Computed values

[HISS+SOC] Cd2Zn2Se3Te(11-20) (space group R3m), 4.2 Å thick layer: ionisation energy = 6.45 eV